First-principles data

[PBE] Nb7Fe6C8 in P6/m: largest single-site spin moment (m_max) = 0.850 μB
[PBE+U] BaGd₂MnO₅ in P4/mbm, No. 127: largest single-site spin moment (m_max) = 6.850 μB
[PBE+U] LiYCo6O8 in R3: largest single-site spin moment (m_max) = 2.620 μB
[HSE06] ScBi₂FeO₆ in R3, No. 146, +0.75% biaxial strain parallel to (0001) (remark: not the ground state): largest single-site spin moment (m_max) = 3.987 μB
[PBEsol] iron thiophosphate, free-standing 2D crystal (remark: doubtful): largest single-site spin moment (m_max) = 2.673 μB
[r²SCAN+rVV10] CuH₄CoO₄ in P1̄, No. 2, uniaxial strain ε = +1.6% along [100]: largest single-site spin moment (m_max) = 2.601 μB
[PBE] corundum-type vanadium trioxide in R3̄c, No. 167: largest single-site spin moment (m_max) = 1.063 μB; vs measured: ordered moment 1.2 μB (for V)
[r2SCAN] Co₂Bi₃O₇ in Cmc2₁, No. 36: largest single-site spin moment (m_max) = 2.370 μB